First-principles data

B3LYP-D4/C-PCM predicts that the fifth transition state in the aqueous oxidation of the In-P bond of In(OH)2(H2O)-PH2 (a cluster model of InP) by H2O2 (2 further explicit waters, etchant at 1 mol/L, multistep oxidation; at this point: 2 H transfers) has a In-P distance (bond to the leaving group) of 2.555 Å and a magnitude of the imaginary frequency of 384 cm-1.